Simulation summary

compound & space group & method & magnetization [T] & electron spin polarisation at ε$_{F}$ [%] \\
\hline
monoclinic NaTl$_{3}$U$_{2}$Te$_{6}$ & C2/m & r2SCAN+rVV10 & 0.11 & 99 \\
orthorhombic Sc$_{6}$Ni$_{2}$Te & Immm & r2SCAN meta-GGA & 0.031 & -8 \\
monoclinic CaEu$_{2}$IrO$_{6}$ & P2$_{1}$/c & r2SCAN meta-GGA & 0.97 & 100 \\
orthorhombic RbMnUS$_{3}$ & Cmcm & r2SCAN+rVV10 & 0.15 & -100 \\